With r²SCAN+rVV10, we obtain for the (40-1) surface plane of Bi₄Te₅Se [Cm] a surface energy γ of 0.3 J/m^2. Calculations on Th₃OsTe₂ [C2/m] with r²SCAN+rVV10 yield a total magnetic moment per atom of 0.0 μ_B/atom.